First-principles data

CH3CHI coadsorbed with EtCp on Ru(0001) (EtCp preadsorbed at 1.9 nm⁻²) (slab cell with a surface area of 1.59 nm²) was studied in rev-vdW-DF2, where its net adsorbate charge (Bader partitioning of the electron density) equals -0.15 e, its work function change upon adsorption, ΔΦ equals 0.10 eV and its harmonic ν_max of the adsorbate equals 2997 cm⁻¹.
Within rev-vdW-DF2, SiH3CH3 adsorbed on Si-terminated PtSi(011) (axes b < a < c) precovered with 6.3 Cl per nm² (1.58 nm² cell) (remark: the surface itself rearranges) is found to have a net adsorbate charge (Bader partitioning of the electron density) of 0.00 e, a work function change upon adsorption, ΔΦ of -0.06 eV and a harmonic ν_max of the adsorbate of 3026 cm⁻¹.
Hf(NEtMe)4 adsorbed on Ge(100)-(2×1), with one Cl on each dimer atom (non-dissociative adsorption, θ = 0.39 nm⁻²) was studied in r2SCAN+rVV10 (remark: the gap nearly closes, so it's sensitive to the cell and method; at best metastable, as a reacted form is lower in r2SCAN+rVV10), where its Bader net charge on the adsorbed molecule or its fragments equals 0.16 e and its adsorption-induced vacuum level shift equals -0.30 eV.
BF3 adsorbed on monolayer WS2 (freestanding) (non-dissociative adsorption, θ = 0.72 nm⁻²) was studied in r2SCAN+rVV10, where its Bader net charge on the adsorbed molecule or its fragments equals -0.04 e and its adsorption-induced vacuum level shift equals 0.07 eV.